Computed values

r2SCAN meta-GGA gives Co2 Fe5 in No. 12 an average volume of iron atoms by Bader partitioning of 11.4 Å^3 and an average volume of cobalt atoms by Bader partitioning of 11.7 Å^3.

r2SCAN meta-GGA predicts that Ni2 Sc1 Y1 in No. 225 has an average volume of yttrium atoms by Bader partitioning of 14.8 Å^3, an average volume of scandium atoms by Bader partitioning of 11.6 Å^3 and an average volume of nickel atoms by Bader partitioning of 21.5 Å^3.

r²SCAN+rVV10 predicts that Cd1 Cs3 I8 Rb3 in No. 166 has an average volume of cesium atoms by Bader partitioning of 41.0 Å^3, an average volume of rubidium atoms by Bader partitioning of 30.4 Å^3, an average volume of cadmium atoms by Bader partitioning of 19.5 Å^3 and an average volume of iodine atoms by Bader partitioning of 57.8 Å^3.

r2SCAN meta-GGA gives Ba1 O6 Ta2 in No. 51 an average volume of barium atoms by Bader partitioning of 24.8 Å^3, an average volume of tantalum atoms by Bader partitioning of 8.9 Å^3 and an average volume of oxygen atoms by Bader partitioning of 14.1 Å^3.

r2SCAN meta-GGA predicts that Al1 Au2 Zn1 in No. 12 has an average volume of gold atoms by Bader partitioning of 22.3 Å^3, an average volume of zinc atoms by Bader partitioning of 11.5 Å^3 and an average volume of aluminum atoms by Bader partitioning of 7.1 Å^3.

r²SCAN+rVV10 predicts that As1 Ba4 Cl2 P1 in No. 10 has an average volume of barium atoms by Bader partitioning of 29.9 Å^3, an average volume of arsenic atoms by Bader partitioning of 45.9 Å^3, an average volume of phosphorus atoms by Bader partitioning of 43.6 Å^3 and an average volume of chlorine atoms by Bader partitioning of 36.7 Å^3.

r²SCAN+U gives Rb3U2O7 in Cmcm an average volume of rubidium atoms by Bader partitioning of 24.8 Å^3, an average volume of uranium atoms by Bader partitioning of 14.8 Å^3 and an average volume of oxygen atoms by Bader partitioning of 15.6 Å^3.

r²SCAN+U gives Ca2 Co1 Np1 O6 in No. 14 an average volume of calcium atoms by Bader partitioning of 11.7 Å^3, an average volume of cobalt atoms by Bader partitioning of 9.1 Å^3, an average volume of neptunium atoms by Bader partitioning of 13.7 Å^3 and an average volume of oxygen atoms by Bader partitioning of 13.4 Å^3.

r²SCAN+U gives Sr2FeMoO6 in I4/m an average volume of strontium atoms by Bader partitioning of 15.7 Å^3, an average volume of iron atoms by Bader partitioning of 7.4 Å^3, an average volume of molybdenum atoms by Bader partitioning of 9.0 Å^3 and an average volume of oxygen atoms by Bader partitioning of 12.6 Å^3.

r2SCAN meta-GGA gives Na2 O8 P1 Tb1 W1 in No. 73 an average volume of sodium atoms by Bader partitioning of 9.9 Å^3, an average volume of terbium atoms by Bader partitioning of 13.0 Å^3, an average volume of tungsten atoms by Bader partitioning of 11.8 Å^3, an average volume of phosphorus atoms by Bader partitioning of 2.7 Å^3 and an average volume of oxygen atoms by Bader partitioning of 17.5 Å^3.

r2SCAN meta-GGA predicts that Cu1 Fe1 Ga2 Pd4 in No. 123 has an average volume of iron atoms by Bader partitioning of 10.6 Å^3, an average volume of palladium atoms by Bader partitioning of 16.4 Å^3, an average volume of copper atoms by Bader partitioning of 11.2 Å^3 and an average volume of gallium atoms by Bader partitioning of 11.9 Å^3.

r²SCAN+rVV10 gives Au2 Ca1 F12 in No. 5 an average volume of calcium atoms by Bader partitioning of 11.9 Å^3, an average volume of gold atoms by Bader partitioning of 11.3 Å^3 and an average volume of fluorine atoms by Bader partitioning of 14.6 Å^3.

r2SCAN meta-GGA gives Al1 Pd3 Zr2 in No. 194 an average volume of zirconium atoms by Bader partitioning of 15.6 Å^3, an average volume of palladium atoms by Bader partitioning of 20.8 Å^3 and an average volume of aluminum atoms by Bader partitioning of 9.0 Å^3.

r2SCAN meta-GGA predicts that Sc4Rh2PdSn in R-3m has an average volume of scandium atoms by Bader partitioning of 10.9 Å^3, an average volume of rhodium atoms by Bader partitioning of 25.9 Å^3, an average volume of palladium atoms by Bader partitioning of 23.9 Å^3 and an average volume of tin atoms by Bader partitioning of 27.6 Å^3.

r2SCAN meta-GGA predicts that Bi1 Ca2 O6 V1 in No. 36 has an average volume of calcium atoms by Bader partitioning of 12.1 Å^3, an average volume of bismuth atoms by Bader partitioning of 20.2 Å^3, an average volume of vanadium atoms by Bader partitioning of 7.6 Å^3 and an average volume of oxygen atoms by Bader partitioning of 15.8 Å^3.

r²SCAN+U+rVV10 predicts that Ge3 I8 Mn1 in No. 166 has an average volume of manganese atoms by Bader partitioning of 13.8 Å^3, an average volume of germanium atoms by Bader partitioning of 19.1 Å^3 and an average volume of iodine atoms by Bader partitioning of 44.0 Å^3.

r²SCAN+U gives SrNi2(PO4)2 in R-3 an average volume of strontium atoms by Bader partitioning of 17.5 Å^3, an average volume of nickel atoms by Bader partitioning of 8.3 Å^3, an average volume of phosphorus atoms by Bader partitioning of 2.8 Å^3 and an average volume of oxygen atoms by Bader partitioning of 13.3 Å^3.

r2SCAN meta-GGA gives Al3 Au1 Ta2 in No. 194 an average volume of tantalum atoms by Bader partitioning of 18.3 Å^3, an average volume of gold atoms by Bader partitioning of 27.3 Å^3 and an average volume of aluminum atoms by Bader partitioning of 8.7 Å^3.

r2SCAN meta-GGA gives LaAu8Bi3 in R3m an average volume of lanthanum atoms by Bader partitioning of 21.0 Å^3, an average volume of gold atoms by Bader partitioning of 20.7 Å^3 and an average volume of bismuth atoms by Bader partitioning of 25.3 Å^3.

r²SCAN+rVV10 gives Ge1 Se2 Sn1 in No. 11 an average volume of tin atoms by Bader partitioning of 23.6 Å^3, an average volume of germanium atoms by Bader partitioning of 20.7 Å^3 and an average volume of selenium atoms by Bader partitioning of 28.8 Å^3.

r2SCAN meta-GGA predicts that Ac3 O6 Pd1 in No. 2 has an average volume of palladium atoms by Bader partitioning of 17.9 Å^3, an average volume of actinium atoms by Bader partitioning of 21.3 Å^3 and an average volume of oxygen atoms by Bader partitioning of 14.4 Å^3.

r²SCAN+rVV10 predicts that Ba2 S3 Sb1 in No. 71 has an average volume of barium atoms by Bader partitioning of 26.9 Å^3, an average volume of antimony atoms by Bader partitioning of 28.1 Å^3 and an average volume of sulfur atoms by Bader partitioning of 31.1 Å^3.

r²SCAN+U predicts that Ca1 Fe2 O24 P6 Ti2 in No. 146 has an average volume of calcium atoms by Bader partitioning of 13.0 Å^3, an average volume of iron atoms by Bader partitioning of 7.0 Å^3, an average volume of titanium atoms by Bader partitioning of 6.7 Å^3, an average volume of phosphorus atoms by Bader partitioning of 2.8 Å^3 and an average volume of oxygen atoms by Bader partitioning of 15.4 Å^3.

r2SCAN meta-GGA predicts that K3 Li1 Pb2 Sn2 in No. 63 has an average volume of potassium atoms by Bader partitioning of 25.6 Å^3, an average volume of lithium atoms by Bader partitioning of 4.3 Å^3, an average volume of lead atoms by Bader partitioning of 52.3 Å^3 and an average volume of tin atoms by Bader partitioning of 50.3 Å^3.